First-principles data

Within DFT-r2SCAN, Ta diffusion along the Σ7 (21-30)[0001] symmetric tilt grain boundary in hcp Ru (remark: this method missed its lab check) is found to have an energy of the substitutional Ta above the most stable state of Ta there of 0.00 eV, an energy of the pair of substitutional Ta and a vacancy on Ru sites above the most stable state of Ta there of 1.28 eV and an energy of the Ta interstitial or interstitialcy above the most stable state of Ta there of 1.12 eV.